According to scalar-relativistic r2SCAN, an isolated pair of neutral Ca and Tl atoms (lowest electronic state found) has a highest occupied orbital energy (0.7 Å apart) of -3.73 eV, a highest occupied orbital energy (0.8 Å apart) of -2.75 eV, a highest occupied orbital energy (0.9 Å apart) of -3.40 eV, a highest occupied orbital energy (1 Å apart) of -3.41 eV, a highest occupied orbital energy (1.1 Å apart) of -3.35 eV and a highest occupied orbital energy (1.2 Å apart) of -3.23 eV.